Calculated properties

Crystal; Symmetry; Case; Method; Remark; Result
dissociation of Ta(NH3)Cl3* into Ta(NH2)Cl3* and H* on N-terminated ε-TaN(10-11); -; -; rev-vdW-DF2; further bonds break past the saddle; "N-H distance in the transition state (breaking bond) 1.26 Å; magnitude of the transition state's imaginary frequency (rigid slab) 1004 cm-1; net Bader charge on the adsorbate in the transition state -0.36 e; zero-point correction to the forward barrier -0.14 eV"
the gas-phase reaction Cu3Cl3 → 3 CuCl; -; -; ωB97M-V//PBE0-D3(BJ); "not checked against measurements; unsure, as CCSD(T) disagrees"; dissociation enthalpy at 298 K 520.1 kJ/mol
loss of NSi2H6 from ZrCl3(NSi2H6) to give ZrCl3 in the gas phase; -; -; PBE0-D3(BJ)//ωB97X-D3(BJ); not checked against measurements; bond dissociation energy at 0 K 4.54 eV
Au6Sr2Zn3; R-3c, No. 167; after r2SCAN structural relaxation; hybrid DFT (HSE06); -; "product ρλ of resistivity and mean free path (constant mean free path, along a) 17.9 ×10⁻¹⁶ Ω m²; product ρλ of resistivity and mean free path (constant mean free path, along c) 16.3 ×10⁻¹⁶ Ω m²; product ρλ of resistivity and mean free path (constant mean free path, from the conductivity's mean over directions) 17.3 ×10⁻¹⁶ Ω m²"
CsCl-type AlIr; -; -; optB88-vdW//rev-vdW-DF2; not checked against measurements; "harmonic free energy of formation at 200 °C -0.925 eV/atom; harmonic free energy of formation at 300 °C -0.921 eV/atom; harmonic free energy of formation at 400 °C -0.916 eV/atom"
the reaction AlHCl2* → AlHCl* + Cl* on Rh(111); -; -; harmonic transition-state theory on rev-vdW-DF2; "this method missed its lab check on barriers; a bond is so stretched that an adsorbate may be little more than its pieces"; log10 of the backward rate constant in s⁻¹ (300 °C, per site at unit coverages) 9.4
β-N4Si3; -; P incorporated on the Si sublattice, charge 0, spin 1/2, about C1 symmetry, nucleus: N with 1 P at 1.67 Å and 2 Si at 1.74 to 1.76 Å, 1.67 Å from the atom with the most spin; hybrid DFT (HSE06); this charge is never the stable one; "isotropic ¹⁴N hyperfine coupling a 64.5 MHz; axial ¹⁴N hyperfine coupling b (A∥ = a + 2b) 3.34 MHz; quadrupole coupling eQVzz/h of ¹⁴N -2.50 MHz; field-gradient asymmetry η 0.71; net spin on the atom (in its Voronoi cell) 0.096 electrons; net s spin on the atom (in its PAW sphere) 0.020 electrons"
surface reaction CH3C(CH2)O_ads → CH3C(CH)O_ads + H_ads on single-crystal Cu(111); -; -; optB88-vdW//rev-vdW-DF2; the same calculation in rev-vdW-DF2 missed its lab check; activation barrier from the adsorbed reactant 1.19 eV